compound; system; theory; remark; spin-up minus spin-down s-electron count in the atomic PAW sphere [electrons]; p-electron spin moment of the atom within its PAW sphere [electrons]; spin-up minus spin-down d occupation in the atom's PAW sphere [electrons]
a-InGaZnO4 model prepared by cooling at 270 K/ps; "In atom (neighbours O at 2.08, 2.12, 2.21, 2.24, 2.28 and 2.31 Å; nearest metal In at 3.17 Å; 5.89 Å from the defect) at an O vacancy holding one H (charge 0; as H on metal; the missing O was bonded to 1 In, 1 Ga and 2 Zn; nearest metals Ga at 1.8 Å, Zn at 2.1 Å, In at 2.4 Å, Zn at 2.6 Å and Ga at 2.6 Å)"; r2SCAN; "a learned potential made the glass; this form is never the stable one in HSE06"; 0.002; 0.001; 0.001